| Compound | Case | Functional | Remark | I$_{IR}$ per cell (E ⊥ surface) [km/mol] |
|---|---|---|---|---|
| bare Mo(110) | band of the Al-C stretch of CH3 bonded to Al (one mode per cell) at the reacting site after the step AlMe3 → AlMe2* + Me*, 1.1 nm² cell | DFT (PBEsol) | not checked against measurements; the product may have lower forms | 11 |
| α-quartz SiO2(0001) with 9.7 geminal silanols per nm² | band of the Si-O stretch of OH bonded to Si (3 modes per cell) at the reacting site before the step O-H* + SiMe3(NMe2) → O-SiMe3* + HNMe2, 1.4 nm² cell | r²SCAN+rVV10 | not checked against measurements; less sure, as it couples to atoms that were held | 91 |
| otherwise clean Si(001)-2×1 | band of the bend of GeH bonded to three Si (4 modes per cell) at the reacting site before the step H* + H* → H2(g) (at neighbouring atoms of two dimers in one row (Ge-H and Ge-H)), 2.4 nm² cell | r²SCAN+rVV10 | not checked against measurements | 0.0 |
| β-Si$_{3}$N$_{4}$(0001) functionalized with NH$_{2}$ at 6.0/nm² and NH at 6.0/nm² | band of the antisymmetric N-H stretch of weakly hydrogen-bonded NH2 bonded to Hf and Si (one mode per cell) at the reacting site before the step N-HfCl3* + N2H4 → N-HfCl2(NHNH2)* + HCl (earlier: HfCl4 binds at N-H and loses Cl as HCl), 1.5 nm² cell | r²SCAN+rVV10 | not checked against measurements | 10 |
| bare (0001)-oriented Ru | band of the antisymmetric Ru-C stretch of CH2 bonded to three Ru (the lower in wavenumber of 2 such; one mode per cell) at the reacting site after the step Me* → CH2* + H* (earlier: Me is adsorbed alone), 1.0 nm² cell | DFT (PBEsol) | not checked against measurements; the product may have lower forms | 0.1 |
| a-InGaZnO$_{4}$ (6.9 OH/nm²) | band of the twist of SiH2 bonded to two O (one mode per cell) at the reacting site after the step O-SiH3* + H2O → O-SiH2(OH)* + H2 (earlier: SiH3(NiPr2) binds at O-H and loses NiPr2 as HNiPr2), 1.2 nm² cell | rev-vdW-DF2 | not checked against measurements; one small patch, and a learned potential made the glass; the product may have lower forms | 4.8 |
| (10-10) face of AlN whose topmost Al atoms each carry one OH and whose topmost N atoms each carry one H | band of the Al-O stretch of OH bonded to Al and Hf (one mode per cell) at the reacting site after the step O-H* + HfCl4 → O-HfCl3* + HCl, 0.9 nm² cell | r²SCAN+rVV10 | not checked against measurements; the product may have lower forms | 41 |
| hydroxylated monoclinic HfO$_{2}$(-111) with terminal and bridging OH densities of 2.3 and 2.3 nm⁻² respectively | band of the antisymmetric Mo-C stretch of C bonded to Mo and O (the lower in wavenumber of 2 such; 2 modes per cell) at the reacting site after the step Mo(CO)6 → Mo(CO)5* + CO, 1.3 nm² cell | r²SCAN+rVV10 | not checked against measurements; the product may have lower forms | 2.1 |